Computed values

Formula; Space group; Functional; Result
ordered Pd₃Ga₀.₇₅Al₀.₂₅; P4/mmm; r2SCAN meta-GGA; "states at the Fermi level per eV per atom of its element (Pd 4d) 0.83; states at the Fermi level per eV per atom of its element (Ga 4s) 0.21; states at the Fermi level per eV per atom of its element (Ga 4p) 0.15; states at the Fermi level per eV per atom of its element (Al 3p) 0.14"
ZrRhGa; P63/mmc; r2SCAN meta-GGA; "states at the Fermi level per eV per atom of its element (Zr 4d) 0.90; states at the Fermi level per eV per atom of its element (Rh 4d) 0.55; states at the Fermi level per eV per atom of its element (Ga 4s) 0.051; states at the Fermi level per eV per atom of its element (Ga 4p) 0.23"
MnRu5; P-62m; r2SCAN meta-GGA; "states at the Fermi level per eV per atom of its element (Mn 3d) 0.48; states at the Fermi level per eV per atom of its element (Ru 4d) 0.66"
La₄In₅Ge₂; P2/m; r2SCAN meta-GGA; "states at the Fermi level per eV per atom of its element (La 5d) 0.78; states at the Fermi level per eV per atom of its element (La 4f) 0.073; states at the Fermi level per eV per atom of its element (In 5s) 0.050; states at the Fermi level per eV per atom of its element (In 5p) 0.38; states at the Fermi level per eV per atom of its element (Ge 4s) 0.021; states at the Fermi level per eV per atom of its element (Ge 4p) 0.16"